DFT results

a-InGaZnO₄ at a low density of 5.24 g/cm³, O atom (bonded to 1 In, 1 Ga and 1 Zn at 1.84 to 2.13 Å), quenched structure 4, no defects
functional: DFT-r2SCAN
remark: such values missed their lab check; a learned potential made the glass
quadrupole coupling C_Q of ¹⁷O: 4.10 MHz
field-gradient asymmetry η: 0.55